Calculated properties

GGA-PBE predicts that Ta3V2Ru5 in P2/m has a volume of 15.2 Å³/atom.
r2SCAN meta-GGA predicts that RbTa(PO4)2 in C2/m has a magnetic moment of 0.00 μB/atom.
r2SCAN meta-GGA predicts that Tl3Bi2Mn2Cl13 in P1 has a volume of 33.6 Å³/atom.
HSE06 hybrid DFT gives VI2 (vanadium diiodide) in Fd-3m a calculated band gap of 3.66 eV.
HSEsol predicts that Sr2PI in P63/mmc has a formation energy of -1.59 eV/atom.
r2SCAN meta-GGA predicts that HfTaO3N in P21 has a volume of 11.2 Å³/atom.
r2SCAN linear response, Monte Carlo predicts that KPdF3 in I4/mcm has a Néel temperature by linear response of 722 K.
r2SCAN+U gives paraelectric hexagonal MnScO3 (remark: the magnetic order is undecided) a magnetic moment of 0.00 μB/atom.
r2SCAN+rVV10 predicts that Ba2GdCl7 in P21/c (remark: the magnetic order is undecided) has a magnetic moment of 0.70 μB/atom.
r2SCAN+rVV10 gives YHg3Br6 in C2/m a formation energy of -1.12 eV/atom.
GGA-PBE gives Mg3UN4 in I4/mmm a formation energy of -1.09 eV/atom.
r2SCAN+U predicts that Mn2VO6 in P42/mnm has a volume of 9.5 Å³/atom.
r2SCAN meta-GGA gives MgCo2AlSe4 in I-4 a volume of 22.8 Å³/atom.
r2SCAN meta-GGA gives ZnNi2TeO6 in R3 a density of 6.42 g/cm³, an energy above competing phases of 1 meV/atom and a cohesive energy of 4.28 eV/atom.
r2SCAN meta-GGA gives Li2PrPb6 in I4/mmm (remark: 4f moments left out) a magnetic moment of 0.00 μB/atom.
PBE+U linear response, Monte Carlo predicts that rhombohedral iron(III) fluoride in R-3c (transition: Néel) has a Néel temperature by linear response of 411 K. In experiments on it, the Néel temperature is 362 K (single crystal, approximate; canted antiferromagnet).
r2SCAN meta-GGA predicts that Ti4TaP5 in P-6m2 has a density of 5.63 g/cm³, an energy above competing phases of 6 meV/atom, a cohesive energy of 5.61 eV/atom and a states at Fermi level of 0.33 per eV per atom.
HSE06 hybrid DFT gives Ag2CdO4 in Pbcm a calculated least direct gap of 1.70 eV.
r2SCAN+U predicts that MnCrO3(OH) in Cc has a magnetic moment of 0.86 μB/atom.
GGA-PBE predicts that Pb2S3O6(SO4) in C2 has a magnetic moment of 0.00 μB/atom.
G₀W₀@r2SCAN gives BaTi2N2Se2 in Immm a least direct gap by G0W0 from r2SCAN of 1.03 eV and an excess of the least direct gap over the band gap by G0W0 from r2SCAN of 0.00 eV.
HSE06 hybrid DFT gives ordered Zr0.5Ti0.5Se2 in P2/m a calculated least direct gap of 0.63 eV.
r2SCAN+U gives Rb2FeF6 in I4/mmm (remark: the magnetic order is undecided) a magnetic moment of 0.44 μB/atom.
r2SCAN meta-GGA predicts that Ca5Si2N6 in Cm has a magnetic moment of 0.00 μB/atom.
r2SCAN meta-GGA gives Sc3Tl2 in Immm (remark: the magnetic order is undecided) a magnetic moment of 0.00 μB/atom.
r2SCAN meta-GGA gives RbIn2SbO6 in R-3 a density of 4.91 g/cm³ and a cohesive energy of 4.28 eV/atom.
GGA-PBE predicts that BaCaGd2O5 in Cmcm has a density of 6.50 g/cm³, an energy above competing phases of 27 meV/atom and a cohesive energy of 6.10 eV/atom.
r2SCAN meta-GGA gives W7Al2 in P-3m1 a bulk modulus of 256 GPa.
r2SCAN meta-GGA gives Li3MoCl6 in Cm a largest atomic moment of 1.80 μB, a magnetisation of 0.00 T and a lead of parallel spins over the best other order of -529 meV per magnetic atom.
GGA-PBE predicts that HfIrSn in P-62m has a magnetic moment of 0.00 μB/atom.
r2SCAN meta-GGA predicts that clinopyroxene NaCrGe2O6 has a density of 4.60 g/cm³, an energy above competing phases of -3 meV/atom and a cohesive energy of 4.97 eV/atom.
GGA-PBE gives Eu2NF2 in P-3m1 a density of 7.31 g/cm³, an energy above competing phases of 13 meV/atom, a cohesive energy of 4.92 eV/atom and a states at Fermi level of 1.50 per eV per atom.